Computed values

At the DFT-r2SCAN level, Ru5Co3 [Im-3m] shows a density of states within about 0.2 eV of the Fermi energy of 0.837 states/eV per atom, a spin polarization P close to the Fermi level of -26.69 % and a largest local magnetic moment (spin contribution) of 2.302 μ_B.
At the DFT-HSE06 level, La2W [I4/mmm, tetragonal] shows a density of states within about 0.2 eV of the Fermi energy of 1.022 states/eV per atom and an average vF of 3.824 10⁵ m/s.
At the DFT-PBEsol level, iridium monosilicide [Pm-3m, cubic] (on the lattice of CoSi) shows a density of states within about 0.2 eV of the Fermi energy of 0.912 states/eV per atom, an average vF of 3.996 10⁵ m/s, a stiffness matrix element C11 of 420.7 GPa, a stiffness matrix element C12 of 890.5 GPa and a stiffness matrix element C44 of 292.2 GPa.
According to DFT-PBEsol, PtAlIn [P4/nmm, tetragonal] (+2.25% uniaxial strain along [100]) has a density of states within about 0.2 eV of the Fermi energy of 0.388 states/eV per atom and a uniaxial stress (+ tensile, − compressive) of 2.311 GPa.
According to WC, gallium(II) sulfide [Fm-3m, cubic] (on the lattice of GaSe) has a density of states within about 0.2 eV of the Fermi energy of 0.508 states/eV per atom and an average vF of 7.448 10⁵ m/s.
At the DFT-r2SCAN level, Fe5PtPdNi3 [Amm2, orthorhombic] shows a density of states within about 0.2 eV of the Fermi energy of 0.594 states/eV per atom, a spin polarization P close to the Fermi level of -56.23 % and a largest local magnetic moment (spin contribution) of 3.128 μ_B.
According to DFT-PBEsol, PdNiSn4 [P4/mmm, tetragonal] (+2.25% uniaxial strain along [001], other dimensions held) has a density of states within about 0.2 eV of the Fermi energy of 0.421 states/eV per atom, a ΔE vs. the undeformed cell of 4.335 meV/atom and a uniaxial stress (+ tensile, − compressive) of 3.000 GPa.
According to optB86b-vdW, SrPd2Si2 [P4/nmm, tetragonal] has a density of states within about 0.2 eV of the Fermi energy of 0.470 states/eV per atom.